Task: estimate the HISS result for F on O's site in amorphous In-Ga-Zn oxide (In:Ga:Zn = 10:1:1) (at an O site originally bonded to Ga at 1.86 Å, Ga at 1.87 Å, Zn at 1.97 Å) (remark: a learned potential made the glass; not checked against measurements; one site in one model).
Answer: O-vacancy filling reaction energy vs. ½F2 (q_empty = 0, q_filled = +1, EF at CBM, favorable below zero) -5.72 eV and O-vacancy filling reaction energy vs. ½F2 (q_empty = +2, q_filled = +1, EF at CBM, favorable below zero) -4.25 eV

Q: What does optB88-vdW//rev-vdW-DF2 give for the reaction IrF2* + H* → IrF* + HF* on Ir(211) precovered with 3.7 N per nm² (in-plane cell area 1.09 nm²) (remark: the same calculation in rev-vdW-DF2 missed its lab check on clean surfaces' barriers; an adsorbed state may be short-lived)?
A: The activation energy Ea (reference: reactants adsorbed separately) is 0.17 eV.